HfMo₂O₈ [P3̄m1, no. 164], biaxial ε∥ = -3.6%, (0001) plane | HSE06+BSE | electron–hole binding energy of the lowest direct excitonic state: 1.351 eV | lowest dipole-allowed exciton energy: 3.638 eV | real part of the complex refractive index at 589 nm with excitonic effects: 2.044
YGaOSe₂ [P4/nmm, no. 129] | PBEsol | ΔHf: -1.80 eV atom⁻¹